DFT results

PBEsol+DMFT gives the point defect Ni<sub>Sc</sub><sup>×</sup> in NiPd<sub>2</sub>Sc (space group P4/mmm) (simulation box of 32 atoms) a maximum PM-phase persistent d-shell moment of 0.582 μ_B and a max. instantaneous d moment of 1.042 μ_B.